Simulation summary

| compound | symmetry | lab value | functional | remark | result |
|---|---|---|---|---|---|
| VSF3 | P21/c, monoclinic | - | hybrid DFT (HSE06) | - | theoretical minimum direct band gap 2.09 eV |
| pyrochlore Nd2Zr2O7 | - | - | GW (G0W0@r2SCAN) | 4f levels left out | theoretical minimum direct band gap 5.66 eV; quasiparticle weight at the valence band maximum 0.77; quasiparticle renormalization factor Z at the CBM 0.82 |
| CsWCl6 | C2/c, monoclinic | - | hybrid DFT (HSE06) | - | theoretical minimum direct band gap 1.34 eV |
| GdYCBr2 | P3m1, trigonal | - | hybrid DFT (HSE06) | - | theoretical minimum direct band gap 1.35 eV |
| NaMgMoF6 | P-31c | - | hybrid DFT (HSE06) | - | theoretical minimum direct band gap 5.08 eV |
| Cs3NaBe2F8 | P-3m1, trigonal | - | DFT (r2SCAN) | - | theoretical minimum direct band gap 7.88 eV |
| CsZnScTe2Se | Cmcm, orthorhombic | - | r2SCAN+rVV10 | - | theoretical minimum direct band gap 1.29 eV; theoretical band gap including spin-orbit coupling 1.13 eV |
| Y2(CN2)NI | Cmmm | - | hybrid DFT (HSE06) | - | theoretical minimum direct band gap 3.38 eV; theoretical band gap including spin-orbit coupling 2.76 eV; theoretical minimum direct band gap with spin-orbit coupling 3.37 eV |
| Ga4AsP3 | P-43m | GaP0.75As0.25 (alloy, F-43m): band gap 2.12 eV (300 K, indirect, single-crystal epitaxial film, optical measurement) | hybrid DFT (HSE06) | - | theoretical minimum direct band gap 1.94 eV; theoretical band gap including spin-orbit coupling 1.89 eV |
| La3TaO7 | P-1, triclinic | La3TaO7 (orthorhombic weberite, Cmcm): band gap 4.6 eV | hybrid DFT (HSE06) | - | theoretical minimum direct band gap 5.18 eV; theoretical band gap including spin-orbit coupling 5.13 eV; theoretical minimum direct band gap with spin-orbit coupling 5.14 eV |
| Li4CrAsO6 | C2, monoclinic | - | hybrid DFT (HSE06) | - | theoretical minimum direct band gap 4.99 eV |
| Tl4ZnCl6 | Cc, monoclinic | - | r2SCAN+rVV10 | - | theoretical minimum direct band gap 3.58 eV; theoretical band gap including spin-orbit coupling 3.29 eV |